| Formula | Symmetry | Method | Net moment [μB/atom] |
|---|---|---|---|
| orthorhombic Ca2Ge | Pnma | DFT-r2SCAN | 0.00 |